Within RPBE//r2SCAN+rVV10, the reaction Ni(CH3COO)* + CH3COOH(g) → Ni(CH3COO)2* + 0.5 H2(g) at the added Ni atom (originally bonded to 3 Ni) on Ni(111) (one adatom) (1.30 nm² surface cell) (remark: not checked against measurements) is found to have a reaction energy of ligand uptake of 0.20 eV.

The reaction Y(OCH3)2* + F* + Si(CH3)3(OCH3)(g) → Y(OCH3)3* + SiF(CH3)3(g) at a top Y atom (originally bonded to 3 O and 3 F) on fluorinated bixbyite Y₂O₃(111) with 3.1 F/nm² (1.94 nm² surface cell) was studied in HSE06-D3(BJ)//r2SCAN+rVV10 (remark: not checked against measurements), where its reaction energy of ligand uptake equals -0.02 eV.

The reaction Zr* + F* + Hacnac(g) → Zr(acnac)* + HF(g) (acnac = 4-iminopent-2-en-2-olate) at a top Zr atom (originally bonded to 6 F) on beta-ZrF₄ (100) (1.54 nm² surface cell) was studied in RPBE//r2SCAN+rVV10 (remark: not checked against measurements), where its reaction energy of ligand uptake equals 0.18 eV.

Within RPBE//r2SCAN+rVV10, the reaction Zn(SMe2)* + SMe2(g) → Zn(SMe2)2* at a top Zn atom (originally bonded to 4 Cl) on ZnCl₂(100) (δ polymorph) (1.82 nm² surface cell) (remark: not checked against measurements; a state may be metastable) is found to have a reaction energy of ligand uptake of 0.46 eV.

The reaction Pb(acac)* + F* + Sn(acac)2(g) → Pb(acac)2* + SnF(acac)(g) at a top Pb atom (originally bonded to 7 F) on beta-PbF₂ (111) (1.35 nm² surface cell) was studied in HSE06-D3(BJ)//r2SCAN+rVV10 (remark: not checked against measurements; a state may be metastable; may include a rearrangement of the surface), where its reaction energy of ligand uptake equals -0.26 eV.

Within rev-vdW-DF2//r2SCAN+rVV10, the reaction Ba(NH3)* + NH3(g) → Ba(NH3)2* at a top Ba atom (originally bonded to 7 F) on (111) facet of BaF₂ (1.48 nm² surface cell) (remark: not checked against measurements) is found to have a reaction energy of ligand uptake of -0.32 eV.

The reaction Al(acnac)2* + F* + Hacnac(g) → Al(acnac)3* + HF(g) (acnac = 4-iminopent-2-en-2-olate) at the added Al atom (originally bonded to 5 F) on α-AlF3(01-12) with one added AlF3 unit (1.92 nm² cell) was studied in RPBE//r2SCAN+rVV10 (remark: not checked against measurements; a state may be metastable; crowded by its periodic images), where its reaction energy of ligand uptake equals 1.48 eV.

Within ωB97M-V//r2SCAN+rVV10, the reaction Hf(NMe2)2* + F* + Ga(NMe2)3(g) → Hf(NMe2)3* + GaF(NMe2)2(g) at a top Hf atom (originally bonded to 6 F; already out on the surface, 6.3 Å from its lattice site) on fluorinated monoclinic HfO2(-111), with 18.3 F per nm² (in a rebuilt form of the surface, 1.31 nm² cell) (remark: not checked against measurements; includes a rearrangement of the surface; the last uptake includes an O atom's return to its site; the surface has many rebuilt forms, and lower ones may exist; the surface is metastable, as it has a lower form) is found to have a reaction energy of ligand uptake of 0.71 eV.